Experimentally, undoped CuGaS2 (chalcopyrite, I-42d) has a band gap of 2.43 eV (direct).
Task: estimate the rMS-RPBEl result for a ruthenium dopant on a copper site in chalcopyrite copper gallium sulfide (1/10 substitution).
Answer: computed widest band gap in the vicinity of the Fermi level 0.733 eV and computed HOMO-LUMO energy gap ΔE_HL 0.733 eV

Q: What does r²SCAN+rVV10 give for a cadmium dopant on a copper site in La2AuCu2 (#127) (1/12 substitution) (remark: doubtful: it includes the strain energy of another functional's geometry)?
A: The ΔE_sub is 0.26 eV.

Q: What does SevenNet-l3i5 (machine-learned potential) give for a neutral oxygen vacancy defect in BaPtBiO6 (#149) (27-atom supercell, referenced to the pure elements)?
A: The E_f is 1.31 eV.

Task: estimate the r2SCAN result for P substituting for C in V4SnC2Se (P-6m2) (1 in 8).
Answer: unit cell dimension a 3.192 Å, cell parameter along the c axis 12.00 Å, average of the 6 shortest interatomic distances from the doping site 2.308 Å and relative change in volume per atom 3.027 %

Task: estimate the HSE03 result for Ti2Sn3SSe9 (Cm).
Answer: density of states N(E) averaged over approximately E_F ± 0.4 eV 0.251 states/eV per atom

Q: What does r2SCAN give for a titanium dopant on a vanadium site in VRuRhZn (#216) (1/8 substitution)?
A: The density of states N(E) averaged over approximately E_F ± 0.4 eV is 0.208 states/eV per atom.

Q: What does PBEsol give for a sulfur dopant on an arsenic site (site 2 of 5) in Ga2Al4As5Sb (#8) (1/15 substitution) (remark: doubtful)?
A: The ΔE_sub is -0.06 eV.

Q: What does HSE06 give for As substituting for P (3-fold site) in Sr3Ag2Zn2P4 (P-3m1) (1 in 12)?
A: The density of states N(E) averaged over approximately E_F ± 0.4 eV is 0.023 states/eV per atom.

Task: estimate the N12 result for the (100) surface of LaAu2Ag2 (I4/mmm) (10.0 Å film).
Answer: workfunction 3.32 eV

Task: estimate the PBEsol result for CdZn4S2Se3 (#44).
Answer: transverse elastic wave velocity in the polycrystal 2.300 km/s and elastic Debye temperature θ_D 273.4 K

Task: estimate the HSE06 result for the (10-11) surface of Mo6Ni7 (R-3m) (8.0 Å film).
Answer: density of states N(E) averaged over approximately E_F ± 0.2 eV 0.733 states/eV per atom

Task: estimate the PBEsol+D3(BJ) result for the (100) surface of Mg2Zn3S4Se (I-4m2) (3.9 Å film).
Answer: computed energy gap 3.14 eV

Q: What does r²SCAN+D4+SOC give for a neutral La-on-Ca antisite in Ca2LaN2 (R-3m) (35-atom cell)?
A: The density of states N(E) averaged over approximately E_F ± 0.4 eV is 0.210 states/eV per atom.

Measurements on TiO2 (phase not stated) find a band gap of 3.05 eV (at T above 800 K).
Q: What does HSE06 give for baddeleyite-type titanium dioxide (#14)?
A: The computed widest band gap in the vicinity of the Fermi level is 3.929 eV and the computed HOMO-LUMO energy gap ΔE_HL is 3.929 eV.

Task: estimate the PBEsol result for the (11-20) surface of CuGeAsS (R3m) (7.6 Å film).
Answer: electron affinity χ 4.74 eV

Q: What does PBEsol give for the (110) surface of LaCoPdP2 (P4/nmm) (6.2 Å film)?
A: The workfunction is 3.93 eV.

Task: estimate the HSE12 result for a cadmium dopant on a magnesium site (8-fold site) in Mg5Au3 (#193) (1/20 substitution) (remark: doubtful).
Answer: density of states N(E) averaged over approximately E_F ± 0.4 eV 0.274 states/eV per atom

Task: estimate the r²SCAN+rVV10 result for a neutral lanthanum vacancy defect (7-fold site) in La5Sn3Br (#193) (36-atom supercell, referenced to the pure elements).
Answer: E_f 2.44 eV

Q: What does HSE06 give for P4N6O (010) (#58) (d_slab = 3.4 Å)?
A: The computed energy gap is 2.10 eV.

Q: What does r2SCAN give for Al substituting for Si (next to 6 Pt and 3 Zr) in Zr3Pt4Si4 (C2/m) (1 in 12)?
A: The ΔE_sub is -0.30 eV.

Task: estimate the HISS result for ordered ZnSe0.2Te0.8 (#119).
Answer: electron band mass 0.13 m_e

Task: estimate the r²SCAN+rVV10 result for HgGa4As4S (11-20) (#160) (d_slab = 8.0 Å).
Answer: VBM depth below vacuum 5.46 eV

Q: What does SCAN+rVV10 give for CsPSSe2 (110) (#71) (d_slab = 22.7 Å)?
A: The electron affinity χ is 3.31 eV.

Q: What does r²SCAN+D3(BJ) give for O substituting for N in Mo3Pd2N (P4132) (1 in 4)?
A: The density of states N(E) averaged over approximately E_F ± 0.4 eV is 0.482 states/eV per atom.